Simulation summary

* cristobalite-type BPO4 [I-4]: revPBE+D3 cell length a 4.328 angstrom, c-axis length 6.710 angstrom; vs measured: a = 4.33 Å (powder, X-ray diffraction)